## the reaction SiCl3OH* → SiCl2OH* + Cl* on Mo/Si-terminated tetragonal MoSi2(110)
rev-vdW-DF2 results
Si-Cl bond length in the transition state (breaking bond): 3.01 Å
imaginary frequency of the transition state (magnitude, rigid slab): 52 cm-1
net adsorbate charge at the transition state from Bader analysis: -0.99 e
ZPE difference between transition state and initial state: 0.00 eV

## SiCl$_{4}$* → SiCl$_{3}$* + Cl* step on CoSi$_{2}$(111) with Si termination and 9.0 Cl per nm² preadsorbed, lateral cell area: 1.12 nm²
rev-vdW-DF2 results
remark: the barrier may be too high, as the path starts above the reactants' lowest state; the saddle has no imaginary mode on a rigid slab; the surface itself rearranges; the layer rearranges into a higher form than its reference, and a lower one may exist; may include a further rebuilding of the surface; the saddle is mainly another motion than the bond's breaking
Si-Cl bond length in the transition state (breaking bond): 3.23 Å
net adsorbate charge at the transition state from Bader analysis: -0.67 e
ZPE difference between transition state and initial state: -0.02 eV

## SiHCl$_{3}$* → SiHCl$_{2}$* + Cl* step on Si-terminated NiSi$_{2}$(111) at a CO precoverage of 7.8 nm⁻², lateral cell area: 1.15 nm²
rev-vdW-DF2 results
remark: the layer has a lower arrangement that the search missed; the surface itself rearranges; counts from the reactant's rearranged layer; the top may be too high, as its layer is in a higher form than the reactant's; the layer is metastable; the barrier may be too low, as DFT didn't follow the whole path
Si-Cl bond length in the transition state (breaking bond): 2.75 Å
imaginary frequency of the transition state (magnitude, rigid slab): 173 cm-1
net adsorbate charge at the transition state from Bader analysis: -0.55 e
ZPE difference between transition state and initial state: -0.07 eV